Calculated properties

| Formula | Space group | System | Method | Result | observed |
|---|---|---|---|---|---|
| K2NaAuF6 | Fm-3m | - | SevenNet-0 (machine-learned potential) | wavenumber of the lowest-lying optical phonon at the Brillouin zone centre (negative if imaginary) -82.37 cm-1 | - |
| IrGe2 | Fm-3m | - | HISS+SOC | wavenumber of the lowest-lying optical phonon at the Brillouin zone centre (negative if imaginary) 176.2 cm-1 | - |
| Al2O3 (alumina) | C2/m | - | r2SCAN | wavenumber of the lowest-lying optical phonon at the Brillouin zone centre (negative if imaginary) -105.0 cm-1; orientationally averaged electronic relative permittivity εr,∞ 3.040; n_avg (long-wavelength limit, mean over directions) 1.744 | Al2O3 (phase not stated): electronic permittivity = 3.1 (from n squared); Al2O3 (sapphire, R-3c): refractive index = 1.76 (visible) |
| Cr4Ru | I4/m | +1% biaxial strain in the (001) plane | PET-OMAD-S (machine-learned potential) | wavenumber of the lowest-lying optical phonon at the Brillouin zone centre (negative if imaginary) 152.5 cm-1 | - |